We ran DD-r2SCAN on Ca on Al's site next to Zr on Al's site in wurtzite AlN (space group P63mc) (in its lowest form at each charge) (remark: not checked against measurements) and found that its relaxation volume in charge state -1 with the Fermi level at the valence band maximum is 22.1 Å3, its relaxation volume at charge -1, Fermi level at the bottom of the conduction band is 15.1 Å3, its change in formation energy per unit tensile biaxial strain in the (001) plane for charge state -1 with the Fermi level at the valence band maximum is -726 meV/%, its strain derivative of the defect formation energy for uniaxial stress along [100] (tensile strain positive), charge state -1, EF at the VBM, minimum over defect orientations is -279 meV/% and its maximum strain derivative of the defect formation energy over orientations, uniaxial tension along [100], charge state -1, Fermi level at the VBM is -248 meV/%.
We ran PBEsol on interstitial He in theta-Al2O3 (space group C2/m) (in the lowest form on its migration path) (remark: not checked against measurements) and found that its relaxation volume of the defect with charge 0 is 4.7 Å3.
We ran r²SCAN on B migration by the interstitial mechanism in VSi2 (space group P6222) (at the highest saddle for diffusion in three dimensions, B next to 3 Si and 3 V) (remark: rough, from a coarse k-mesh) and found that its defect relaxation volume is 10.8 Å3.
We ran DD-r2SCAN on the P–Ti complex (P_Si–Ti_Hf) in zircon-type HfSiO4 (in its lowest form at each charge) (remark: not checked against measurements) and found that its relaxation volume in charge state -1 with the Fermi level at the valence band maximum is 3.1 Å3 and its relaxation volume at charge -1, Fermi level at the bottom of the conduction band is -0.8 Å3.
When the Ag–Na complex (Ag_Zn–Na_Zn) in zincite (ZnO) (in its lowest form at each charge) is calculated with HSE06 (remark: not checked against measurements), the relaxation volume in charge state -1 with the Fermi level at the valence band maximum is 11.2 Å3, the relaxation volume at charge -1, Fermi level at the bottom of the conduction band is 8.6 Å3, the change in formation energy per unit tensile biaxial strain in the (001) plane for charge state -1 with the Fermi level at the valence band maximum is -106 meV/%, the strain derivative of the defect formation energy for uniaxial stress along [100] (tensile strain positive), charge state -1, EF at the VBM, minimum over defect orientations is -34 meV/% and the maximum strain derivative of the defect formation energy over orientations, uniaxial tension along [100], charge state -1, Fermi level at the VBM is -28 meV/%.
We ran PBEsol on the S–vacancy complex (S_O–V_O) in cassiterite (SnO2) (in the lowest form on its migration path) (remark: a rival form or path lies close; not checked against measurements) and found that its relaxation volume in charge state +2 with the Fermi level at the valence band maximum is 11.4 Å3 and its relaxation volume at charge +2, Fermi level at the bottom of the conduction band is 28.6 Å3.
We ran HSE06 on the Be–Sn complex (Be_C–Sn_C) in diamond (C) (in its lowest form at each charge) and found that its relaxation volume in charge state -1 with the Fermi level at the valence band maximum is 17.8 Å3, its relaxation volume at charge -1, Fermi level at the bottom of the conduction band is 16.9 Å3, its change in formation energy per unit tensile biaxial strain in the (001) plane for charge state -1 with the Fermi level at the valence band maximum is -920 meV/%, its strain derivative of the defect formation energy for uniaxial stress along [110] (tensile strain positive), charge state -1, EF at the VBM, minimum over defect orientations is -524 meV/% and its maximum strain derivative of the defect formation energy over orientations, uniaxial tension along [110], charge state -1, Fermi level at the VBM is -387 meV/%.
When the N–vacancy complex (N_i–V_Y) in orthorhombic YSi (space group Cmcm) (in a hole beside the vacant site) is calculated with r²SCAN (remark: probably only metastable against splitting into two defects), the ΔV_rel, 192-site supercell is -1.3 Å3, the separation between the defect atom and its nearest Si neighbour is 1.91 Å, the distance from the N defect atom to the center of the vacant site is 2.21 Å and the Bader net charge of the nitrogen atom forming the defect is -2.09 e.
We ran HSE06 on the C–Sn complex (C_O–Sn_Si) in α-quartz SiO2 (in its lowest form at each charge) (remark: the spin is unsure; not checked against measurements) and found that its relaxation volume of the defect with charge 0 is 22.5 Å3, its slope of the defect formation energy versus biaxial strain in the (001) plane (tensile positive) for charge state 0 is -75 meV/%, its strain derivative of the defect formation energy for uniaxial stress along [100] (tensile strain positive), charge state 0, minimum over defect orientations is -82 meV/% and its rate of change of the formation energy with uniaxial-stress tensile strain along [100], q = 0, highest value over orientations is -5 meV/%.
When the F–Ga complex (F_O–Ga_In) in c-In2O3 (in its lowest form at each charge) is calculated with HSE06 (remark: not checked against measurements), the relaxation volume in charge state +1 with the Fermi level at the valence band maximum is -6.1 Å3, the relaxation volume at charge +1, Fermi level at the bottom of the conduction band is -0.1 Å3, the lower bound over defect orientations of the formation energy change per unit tensile biaxial strain in the (001) plane, charge +1, Fermi level at VBM is 56 meV/%, the maximum dE_f/dε over defect orientations for biaxial tensile strain in the (001) plane, q = +1, EF at the VBM is 73 meV/%, the strain derivative of the defect formation energy for uniaxial stress along [110] (tensile strain positive), charge state +1, EF at the VBM, minimum over defect orientations is 13 meV/% and the maximum strain derivative of the defect formation energy over orientations, uniaxial tension along [110], charge state +1, Fermi level at the VBM is 31 meV/%.
When the Be–Ca complex (Be_Ga–Ca_Ga) in β-Ga2O3 (in its lowest form at each charge) is calculated with HSE06 (remark: not checked against measurements), the relaxation volume of the defect with charge 0 is 7.6 Å3, the slope of the defect formation energy versus biaxial strain in the (001) plane (tensile positive) for charge state 0 is -175 meV/% and the dE_f/dε (uniaxial stress ∥ [100], tensile ε > 0, q = 0) is -77 meV/%.
When the Si–Te complex (Si_Ga–Te_P) in zinc-blende GaP (space group F-43m) (in its lowest form at each charge) is calculated with DD-r2SCAN (remark: the pair may not be bound; not checked against measurements), the relaxation volume in charge state +2 with the Fermi level at the valence band maximum is 14.9 Å3, the relaxation volume at charge +2, Fermi level at the bottom of the conduction band is 9.2 Å3, the change in formation energy per unit tensile biaxial strain in the (001) plane for charge state +2 with the Fermi level at the valence band maximum is -97 meV/%, the strain derivative of the defect formation energy for uniaxial stress along [110] (tensile strain positive), charge state +2, EF at the VBM, minimum over defect orientations is -51 meV/% and the maximum strain derivative of the defect formation energy over orientations, uniaxial tension along [110], charge state +2, Fermi level at the VBM is -44 meV/%.
When the C–Mg complex (C_Si–Mg_Si) in 4H-SiC (space group P6_3mc) (in its lowest form at each charge) is calculated with r²SCAN (remark: not checked against measurements), the relaxation volume in charge state -1 with the Fermi level at the valence band maximum is -2.3 Å3, the relaxation volume at charge -1, Fermi level at the bottom of the conduction band is -2.7 Å3, the change in formation energy per unit tensile biaxial strain in the (001) plane for charge state -1 with the Fermi level at the valence band maximum is 83 meV/%, the strain derivative of the defect formation energy for uniaxial stress along [100] (tensile strain positive), charge state -1, EF at the VBM, minimum over defect orientations is 12 meV/% and the maximum strain derivative of the defect formation energy over orientations, uniaxial tension along [100], charge state -1, Fermi level at the VBM is 61 meV/%.
When the S–vacancy complex (S_Si–V_Si) in diamond cubic Si (in its lowest form at each charge) is calculated with r²SCAN (remark: the spin is unsure), the relaxation volume of the defect with charge 0 is -21.8 Å3, the minimum dE_f/dε over defect orientations for biaxial tensile strain in the (001) plane, charge state 0 is 74 meV/%, the biaxial strain coefficient of the defect formation energy ((001) plane, tensile positive), highest value over all orientations, charge state 0 is 213 meV/%, the strain derivative of the defect formation energy for uniaxial stress along [110] (tensile strain positive), charge state 0, minimum over defect orientations is 3 meV/% and the rate of change of the formation energy with uniaxial-stress tensile strain along [110], q = 0, highest value over orientations is 196 meV/%.
We ran DD-r2SCAN on Al on Hf's site next to interstitial Cu in monoclinic HfO2 (space group P21/c) (in its lowest form at each charge) (remark: not checked against measurements) and found that its relaxation volume in charge state +2 with the Fermi level at the valence band maximum is 0.4 Å3, its relaxation volume at charge +2, Fermi level at the bottom of the conduction band is 2.9 Å3, its change in formation energy per unit tensile biaxial strain in the (001) plane for charge state +2 with the Fermi level at the valence band maximum is 55 meV/% and its ∂E_form/∂ε for [100] uniaxial loading with free lateral relaxation, tensile strain positive, charge +2, Fermi energy at the VBM is 20 meV/%.
When the Be–H complex (Be_B–H_i) in cubic BAs (in its lowest form at each charge) is calculated with DD-r2SCAN (remark: the pair may not be bound; not checked against measurements), the relaxation volume in charge state -2 with the Fermi level at the valence band maximum is 12.1 Å3, the relaxation volume at charge -2, Fermi level at the bottom of the conduction band is 14.2 Å3, the lower bound over defect orientations of the formation energy change per unit tensile biaxial strain in the (001) plane, charge -2, Fermi level at VBM is -172 meV/%, the maximum dE_f/dε over defect orientations for biaxial tensile strain in the (001) plane, q = -2, EF at the VBM is -162 meV/%, the strain derivative of the defect formation energy for uniaxial stress along [110] (tensile strain positive), charge state -2, EF at the VBM, minimum over defect orientations is -114 meV/% and the maximum strain derivative of the defect formation energy over orientations, uniaxial tension along [110], charge state -2, Fermi level at the VBM is -55 meV/%.